First-principles data

compound	symmetry	method	theoretical E_gap [eV]
CaAl2Si2O8	P-1	HSE06	6.6
Sr2IrInN	P4/mmm	r2SCAN	0.0